First-principles data

Formula; System; Theory; Remark; ¹⁷O C_Q [MHz]
low-density amorphous InGaZnO4 (4.75 g/cm³); "O atom (bonded to 1 In, 1 Ga and 1 Zn; 3.31 Å from the defect) at an O vacancy holding one H (charge +1; as H on metal; the missing O was bonded to 2 In and 1 Ga; nearest metals Ga at 1.9 Å, In at 2.4 Å, In at 2.9 Å, Zn at 3.3 Å and Zn at 4.0 Å)"; HSE06 on r2SCAN geometries; "such values missed their lab check; a learned potential made the glass"; 5.94